free pair of neutral nickel and cadmium atoms, b = 0 trajectory on the lowest electronic state found, as a function of relative translational energy by scalar-relativistic PBE0 (remark: not checked against measurements) → apsis of the collision at 1 eV 2.001 Å, apsis of the collision at 3 eV 1.847 Å, apsis of the collision at 10 eV 1.605 Å, apsis of the collision at 30 eV 1.360 Å, apsis of the collision at 100 eV 1.089 Å, apsis of the collision at 300 eV 0.843 Å
c-boron nitride, Ru atom occupying a B lattice site (Ru_{B}), 1E20 defects/cc, defect charge +1, free-carrier scattering off by r2SCAN + T-matrix and Boltzmann transport (remark: this method missed its lab check on dopants that give free carriers; the defect's scattering is probably a little low) → lattice thermal conductivity at 300 K with defect scattering from force-constant changes only 438 W/mK
gas-phase dissociative electron attachment e⁻ + nHexNH2 → CH3CH2CH2CH2CH2⁻ + CH2NH2, parent molecule: hexylamine by ωB97M-V//ωB97X-D3(BJ) (remark: not checked against measurements) → thermodynamic threshold (T = 0 K) 3.46 eV
bare Mo(110), C atom (in C5O5W; bonded to O and W; one of 2 alike) of the adsorbed product of the step W(CO)6 → W(CO)5* + CO*, coverage 0.89 per nm² by RPBE ΔSCF on r2SCAN+rVV10 geometries (remark: its lab check passed, but had no case like this; the product may have lower forms) → Fermi-referenced C 1s XPS binding energy calibrated to a single measured peak 285.58 eV